{"formula": "MoCo2B4", "sg": "Immm", "xc": "HSE06", "average DOS within approximately ±0.2 eV of the Fermi level [states/eV per atom]": 0.185}